Simulation summary

PBEsol run on Cu3ZnPd2 (P-3m1) (remark: doubtful: the cell and its end members may not have kept one structure) finished: excess enthalpy over a mechanical mixture of Pm-3m CuZn and Pm-3m CuPd = -54.36 meV/atom